| Formula | System | Functional | Remark | Transition-state C–H bond length for the bond being broken [angstrom] | Modulus of the imaginary harmonic frequency of the transition structure on a rigid slab [1/cm] | q_Bader(ads) at the TS [e] | E_ZPE(TS) − E_ZPE(IS) [eV] |
|---|---|---|---|---|---|---|---|
| H loss from adsorbed Rh(CH₂CHCH₂)(CO)₂ to give Rh(CH₂CHCH)(CO)₂* and H* on the Al/Rh termination of RhAl(110) after preadsorption of 4.0 C₂H₅/nm² | surface cell area 1.01 nm² | rev-vdW-DF2 | the barrier may be too high, as the path starts above the reactants' lowest state; the layer rearranges into a higher form than its reference, and a lower one may exist | 1.70 | 758 | -1.17 | -0.18 |
| elementary step Ru(C₆H₆)(chd)(ads) → Ru(cyclo[CCHCHCHCHCH])(chd)(ads) + H(ads) on CO-precovered Ru(0001) (7.5 CO per nm²) | 1.59 nm² cell, chd: 1,3-cyclohexadiene | rev-vdW-DF2 | - | 1.60 | 734 | 0.20 | -0.17 |
| adsorbed CH₂CHCHCCH₂ → adsorbed CH₂CCHCCH₂ + adsorbed H on η2-CuAl(001) with Al/Cu termination, lattice axes labelled so that b < c < a | - | rev-vdW-DF2 | - | 1.65 | 988 | -2.68 | -0.22 |
| CH₃CH(a) → CH₃C(a) + H(a) on RuAl(110)-Al/Ru | - | rev-vdW-DF2 | the saddle is mainly another motion than the bond's breaking | 1.13 | 179 | -0.49 | -0.03 |
| CH₃CHCH₂* → CH₂CHCH₂* + H* on Ir(100) | - | rev-vdW-DF2 | - | 1.44 | 812 | -0.07 | -0.13 |
| CH₃C(CH)NH₂(a) → CH₃C(C)NH₂(a) + H(a) on CoSi₂(110)-Co/Si | - | rev-vdW-DF2 | - | 1.72 | 733 | -0.82 | -0.20 |
| decomposition step of surface-bound cyclic CH₂CH₂CH₂CH₂CH to cyclic CH₂CH₂CH₂CHCH plus adsorbed H on Rh(100) | - | rev-vdW-DF2 | - | 1.50 | 772 | -0.04 | -0.11 |
| CH₃CHCH₂* → CH₂CHCH₂* + H* step on the (101) face of Al/Cu-terminated θ-CuAl₂ | - | rev-vdW-DF2 | - | 1.76 | 340 | -0.60 | -0.15 |